Within r²SCAN+rVV10, tetragonal (P42/nmc) ZrO2 with Se on 6.25% of the anion sites (stress-free, Zr32O60Se4 cell) (remark: not checked against measurements; the tetragonal cell is distorted, and is tetragonal only on average) is found to have a smallest pseudocubic lattice constant of 5.180 Å, an intermediate pseudocubic lattice parameter of 5.205 Å and a long-axis lattice parameter of the pseudocubic cell of 5.361 Å.
antipolar orthorhombic (Pbca) HfO2 with Ca on 6.25% of the cation sites and compensating vacancies on 3.12% of the O sites (stress-free, one quasi-random Hf30Ca2O62 cell) was studied in r²SCAN+rVV10 (remark: not checked against measurements), where its smallest pseudocubic lattice constant equals 4.992 Å, its intermediate pseudocubic lattice parameter equals 5.087 Å and its long-axis lattice parameter of the pseudocubic cell equals 5.237 Å.
Within r²SCAN, the tetragonal P42/nmc phase of ZrO₂ with 6.25% of its cations replaced by Y, one adjacent cation plane after another along the c axis of the polar phase, and 1.56% of its O atoms removed for charge neutrality (stress-free, Zr30Y2O63 cell) is found to have a smallest pseudocubic lattice constant of 5.108 Å, an intermediate pseudocubic lattice parameter of 5.112 Å and a long-axis lattice parameter of the pseudocubic cell of 5.210 Å.
cerium-doped HfO₂, orthorhombic, space group Pbcn (No. 60), 6.25% cation-site doping (clamped to the polar phase's (001) plane at -3% biaxial strain, in its own lowest orientation, one quasi-random Hf30Ce2O64 cell) was studied in LDA (remark: not checked against measurements), where its smallest pseudocubic lattice constant equals 4.856 Å, its intermediate pseudocubic lattice parameter equals 5.044 Å and its long-axis lattice parameter of the pseudocubic cell equals 5.715 Å.
tin-doped ZrO₂, orthorhombic, space group Pbcn (No. 60), 18.8% cation-site doping (stress-free, one quasi-random Zr26Sn6O64 cell) was studied in r²SCAN (remark: not checked against measurements), where its smallest pseudocubic lattice constant equals 4.959 Å, its intermediate pseudocubic lattice parameter equals 5.225 Å and its long-axis lattice parameter of the pseudocubic cell equals 5.714 Å.
a Pbcn-phase HfO₂ supercell with 3.12 La and 3.12 Sc substituents per 100 cation sites and 1.56 charge-compensating vacancies per 100 O sites (stress-free, one quasi-random Hf30LaScO63 cell) was studied in r²SCAN+rVV10 (remark: not checked against measurements), where its smallest pseudocubic lattice constant equals 4.946 Å, its intermediate pseudocubic lattice parameter equals 5.197 Å and its long-axis lattice parameter of the pseudocubic cell equals 5.648 Å.
(Ga, Nb)-codoped t-ZrO₂ (P42/nmc) with dopants on 12.5% and 12.5% of cation sites, respectively (stress-free, one quasi-random Zr24Ga4Nb4O64 cell) was studied in HSE06 (remark: not checked against measurements; the tetragonal cell is distorted, and is tetragonal only on average), where its smallest pseudocubic lattice constant equals 5.027 Å, its intermediate pseudocubic lattice parameter equals 5.038 Å and its long-axis lattice parameter of the pseudocubic cell equals 5.311 Å.
Cd-doped Pbcn HfO₂ (3.12 cat.% Cd) with compensating O vacancies on 1.56% of O sites (stress-free, one quasi-random Hf31CdO63 cell) was studied in PBEsol (remark: not checked against measurements), where its smallest pseudocubic lattice constant equals 4.914 Å, its intermediate pseudocubic lattice parameter equals 5.209 Å and its long-axis lattice parameter of the pseudocubic cell equals 5.709 Å.